First-principles data

Zr₃Pd₂ [P4/mbm] by r²SCAN => resistivity times mean free path along worst axis 24.1 ×10⁻¹⁶ Ω m²
Eu₂Fe(BO₃)₂ [C2/m] by r2SCAN+U => calculated least direct gap 0.11 eV
TaV2AuN [P4/mmm] by r²SCAN => field gradient Vzz (Ta) -30.1 ×10²¹ V/m², field gradient's asymmetry (Ta) 0.17, quadrupole coupling size (Ta) 2308 MHz, highest NQR line (Ta) 493 MHz, field gradient Vzz (V) -5.88 ×10²¹ V/m², field gradient's asymmetry (V) 0.49
Tm2H4S [R-3m] by HSE06 (remark: 4f levels left out) => calculated band gap 1.79 eV